Calculated properties

compound  space group  theory  off-diagonal share of the lattice thermal conductivity at 300 K from r2SCAN Boltzmann transport [%]  κL anisotropy (max/min) at 300 K from the r²SCAN phonon BTE  lattice thermal conductivity along the least conductive direction at 300 K (BTE, r2SCAN) [W m-1 K-1]  mean fractional phonon linewidth at T = 300 K from r²SCAN Boltzmann transport calculations [%]  lattice thermal conductivity (κxx + κyy + κzz)/3 at 300 K in r2SCAN [W m-1 K-1]
hexagonal Al2CuAgO4  P-6m2, hexagonal  Boltzmann equation in r²SCAN  0.59  1.33  33.94  1.37  41.5